Calculations on Co2WSi3 (P-4m2) with GGA-PBEsol (remark: without LO-TO splitting) yield a highest-frequency Γ mode without LO–TO splitting of 408 cm^-1. With PET-MAD-S 1.6 (machine-learned potential), we obtain for AlBP$_{2}$ (R3m) an elastic stiffness c44 of 63.08 GPa, a Hill-averaged Poisson ratio of 0.218, a H$_{V}$ (empirical estimate) of 11.18 GPa, a speed of sound (longitudinal, polycrystalline) of 8.878 km s⁻¹, a transverse wave speed c$_{T}$ in a polycrystalline solid of 5.333 km s⁻¹ and a Debye temperature (elastic) of 698.3 K. Calculations on CuIr$_{2}$Zr$_{2}$ (C2/c) with PET-OMat-S (machine-learned potential) yield an arithmetic mean of the Voigt and Reuss shear moduli of 30.98 GPa, a Young's modulus E in the Hill approximation of 86.84 GPa, a Hill-averaged Poisson ratio of 0.401, a speed of sound (longitudinal, polycrystalline) of 3.950 km s⁻¹, a transverse wave speed c$_{T}$ in a polycrystalline solid of 1.603 km s⁻¹ and a Debye temperature (elastic) of 208.7 K. When unstrained SiO2 (amorphous) is measured, the refractive index is 1.45 (infrared). When unstrained SiO2 (phase not stated) is measured, the electronic permittivity is 2.37. With r2SCAN meta-GGA, we obtain for SiO$_{2}$ (I4$_{1}$/amd) (uniaxial ε_[100] = +1%, ε$_{⊥}$ = 0) a mean electronic dielectric constant ε$_{∞}$ of 1.817 and a directionally averaged long-wavelength refractive index of 1.348. With DFT-LDA, we obtain for Ti$_{3}$SiC (Pm-3m) a calculated band gap of 0.0 eV. With r2SCAN meta-GGA, we obtain for RhSi$_{2}$ (Fm-3m) (constrained to the RhGe$_{2}$ lattice) an elastic stiffness c44 of 29.44 GPa, a Hill-averaged Poisson ratio of 0.393, a speed of sound (longitudinal, polycrystalline) of 4.762 km s⁻¹, a transverse wave speed c$_{T}$ in a polycrystalline solid of 1.999 km s⁻¹ and a Debye temperature (elastic) of 261.8 K. Calculations on Cd$_{2}$ZnTi (P4/mmm) with WC (remark: without LO-TO splitting) yield a highest-frequency Γ mode without LO–TO splitting of 238 cm^-1. With TASK, we obtain for MoV$_{2}$Si (Ama2) a calculated band gap of 0.0 eV. With SCAN, we obtain for ZrMgS$_{2}$ (P6$_{3}$/mmc) a volume of 18 Å³/atom. Calculations on Al$_{4}$ScY$_{3}$O$_{12}$ (Pm) with HSE06+BSE yield an E$_{B}$ of the lowest-lying direct exciton of 1.111 eV, an optical gap (lowest bright exciton) of 5.997 eV and a BSE refractive index at 589 nm of 1.967. Calculations on Ge$_{10}$SiC (Cm) (pressure: 1 GPa) with r2SCAN meta-GGA yield a longest C–X distance (X = first-shell neighbor) of 2.210 angstrom and a volume strain ε$_{V}$ of -1.211 %. With r2SCAN meta-GGA, we obtain for Y3PdZn2 (P4/mmm) a volume of 22 Å³/atom. Calculations on Fe$_{5}$Si (P-62m) (biaxial ε$_{∥}$ = -0.5%, (0001) plane) with GGA-PBEsol yield an a-axis lattice constant of 4.202 angstrom, a c-axis length of 3.980 angstrom, a density of 8.384 g/cc, a mean nearest-neighbour distance of 2.420 angstrom, a shortest Si–neighbor distance in the first coordination shell of 2.426 angstrom and a longest Si–X distance (X = first-shell neighbor) of 2.429 angstrom. With r2SCAN meta-GGA, we obtain for Al$_{5}$Rh$_{2}$Ta (Cm) a density of 7.251 g/cc, a mean nearest-neighbour distance of 2.546 angstrom, an a-axis lattice constant of 18.42 angstrom, a b lattice parameter of 2.932 angstrom, a c-axis length of 4.432 angstrom and a conventional unit cell angle β of 93.28 degrees. Calculations on Ni$_{9}$Co$_{2}$Cr (P4/mmm) with GGA-PBEsol yield an a-axis lattice constant of 3.467 angstrom, a c-axis length of 10.45 angstrom, a density of 9.225 g/cc and a mean nearest-neighbour distance of 2.448 angstrom. Calculations on IrRbCs$_{2}$O$_{6}$ (Fm-3m) with r2SCAN meta-GGA (remark: doubtful) yield a hole eff. mass (directional harmonic avg.) of 6.162 mₑ.